r2SCAN+rVV10 predicts that a surface Si atom (bonded to H and 2 Si, and to O of the adsorbate; 0.1 Å above the adsorbate-free surface's top heavy atom) beside reacted acetic acid (inserted into a surface Si-Si bond) on (2×1)-reconstructed Si(100) surface with each dimer atom capped by one H (coverage 0.85 per nm²) (remark: other products may be lower) has an internuclear distance of the silicon-hydrogen bond of 1.49 Å, a smallest bond length d(Si–Si) of 2.34 Å, a Si-Si bond length (max) of 2.37 Å and a Si–O(ads) bond length of 1.66 Å.